DFT results

According to r2SCAN, Fe4Rh3Ir9 (Pm-3n) has a density of 17.15 g/cm³, an energy above competing phases of 28 meV/atom, a cohesive energy of 6.29 eV/atom and a states at Fermi level of 0.89 per eV per atom.
At the r2SCAN level, Hf22In13Ga7 (I4mm) shows a density of 11.29 g/cm³, a cohesive energy of 4.91 eV/atom and a states at Fermi level of 0.417 per eV per atom.
At the r2SCAN+U level, VOF (P21) shows a volume of 10.8 Å³ per atom.
At the r2SCAN+rVV10 level, Co2B2O3Se3 (P1) shows a density of 4.94 g/cm³, an energy above competing phases of 67 meV/atom, a cohesive energy of 5.32 eV/atom and a states at Fermi level of 0.17 per eV per atom.
At the the learned potential PET-MAD, at its own relaxed structure and not DFT's level, CuPtMo3S8 (R3m) shows a volume in a learned potential, at its own relaxed structure of 17.83 Å³ per atom, a formation energy in a learned potential, at its own relaxed structures of -0.667 eV per atom and an energy above rivals in a learned potential, at its own relaxed structures of 133 meV per atom.
At the r2SCAN+rVV10 level, CaBi(AsO4)Cl2 (P-1) shows a bulk modulus of 31 GPa.
At the r2SCAN level, SrO2 (P-6m2) shows a net moment of 0.00 μB per atom.
According to r2SCAN, Cu3GeO4 (C2/m) (remark: the magnetic order is undecided) has a largest atomic moment of 0.65 μB, a magnetisation of 0.13 T and a lead of parallel spins over the best other order of 0.2 meV per magnetic atom.